Computed values

Formula; Space group; System; Theory; Remark; Result; lab value
PrYH6; P4/mmm; -; r2SCAN; doubtful; "near-Fermi-level density of states (DOS, window half-width ≈ 0.4 eV) 0.140 states/eV per atom; spin polarization ratio near the Fermi energy 83.48 %"; -
ordered Mg0.25Zn0.75O; #156; manganese replacing zinc (Mn_{Zn}) (site 3 of 3), 1 in 12; PBEsol; -; "cell spin magnetic moment 4.94 μB; largest on-site spin moment 4.264 μB"; -
GeSi5 (11-20) surface; #156; 3.9 Å film, hydrogen-capped; PBE; -; CBM depth below vacuum 2.98 eV; -
IrSi (001) surface; #198; 4.7 Å film; LDA; -; CBM depth below vacuum 5.00 eV; -
W3GeSi5; Imm2; (010) surface, 19.5 Å film; PBE; -; "mean nearest-neighbour (NN) spacing 2.596 Å; slab thickness between the outermost nuclei 17.96 Å; separation of the closest pair of atoms 2.529 Å"; -
Mo; Im-3m; (001) surface, 4.7 Å film; PBE; -; near-Fermi-level density of states (DOS, window half-width ≈ 0.2 eV) 2.233 states/eV per atom; -
ordered W0.75Mo0.25Si2; #65; -; PBEsol; -; formation enthalpy -0.49 eV per atom; -
HfNbSiGeO8; I-4m2; N substituting for O (next to 1 Si), 4.17% N; LAK; -; near-Fermi-level density of states (DOS, window half-width ≈ 0.4 eV) 0.208 states/eV per atom; -
Ga2InAlAs4; #6; -; r2SCAN; doubtful: it includes the strain energy of another functional's geometry; ΔE_mix vs. P3m1 InGaAs2 and P3m1 AlGaAs2 -0.146 meV per atom; -
Co; Fm-3m; (001) surface, 5.2 Å film; PBEsol; -; surface formation energy 3.02 J/m²; Co (Fm-3m): mean surface energy 1.95 J/m² (solid-vapour, near melting point)
ordered Mo0.5W0.5Se3; #103; -; PBE+D3(BJ); -; "ρ 5.676 g/cm³; mean nearest-neighbour (NN) spacing 2.351 Å; lattice constant a 6.190 Å; c lattice constant 11.51 Å; mean interatomic distance between tungsten and its 5 nearest neighbouring atoms 2.416 Å; mean interatomic distance between molybdenum and its 5 nearest neighbouring atoms 2.419 Å"; -
SnGeSi2O8; #65; antimony replacing germanium (Sb_{Ge}), 1 in 4; PW91; doubtful: it includes the strain energy of another functional's geometry; ΔE_sub 2.97 eV; -